tetragonal Sr7P2O4 (space group I4/mmm)
functional: r2SCAN meta-GGA
density: 3.88 g/cm³
cohesive energy: 4.51 eV/atom

Hg2OS (space group P21/c)
functional: r²SCAN+rVV10
volume: 20.7 Å³/atom

SrC3 (space group Immm)
functional: r²SCAN+rVV10
net moment: 0.00 μB/atom

MnHfO3 (space group P63cm), (10-10) surface
functional: r²SCAN+U
surface energy: 1.30 J/m2

Au2GeMoO6 (space group P-4)
functional: r2SCAN meta-GGA
density: 7.87 g/cm³
energy above competing phases: 110 meV/atom
cohesive energy: 4.63 eV/atom
states at Fermi level: 0.08 per eV per atom

orthorhombic Ba2Sr2BiSbTe (space group I212121)
functional: r²SCAN+rVV10
shear modulus: 20 GPa
Young's modulus: 50 GPa

tetragonal Mn4Al3Si5 (space group P4mm), double counting: fixed, bands: r2scan, kelvin: 600
functional: r²SCAN+DMFT at 600 K with a fixed double counting, paramagnetic
paramagnet's gap by DMFT: 0.0 eV
paramagnet's largest lasting local moment along one axis by DMFT: 1.36 μB
largest instantaneous local moment along one axis by DMFT: 2.24 μB

orthorhombic SiSe2 (space group Ibam)
functional: r2SCAN meta-GGA
net moment: 0.00 μB/atom

trigonal Li8Nb8WMo9B54 (space group P31m)
functional: HSE06 hybrid DFT
calculated band gap: 0.00 eV

Be4SiC3 (space group I-4m2)
functional: diffusion Monte Carlo on cohesion (with LDA's fixed nodes)
cohesive energy by diffusion Monte Carlo: 5.30 eV per atom

monoclinic IrCuSi2 (space group P21/m)
functional: r2SCAN meta-GGA
net moment: 0.00 μB/atom

rhombohedral Th4Ir7Cu (10-17) (space group R-3m)
functional: r2SCAN meta-GGA
surface energy: 1.78 J/m2